Computed values

Q: What does PBE give for neutral antisite Pt on the In sublattice in cubic In2 Li1 Pt1 (#225) (32 atoms per supercell)?
A: The DOS within ~0.4 eV of EF is 0.294 states/eV per atom.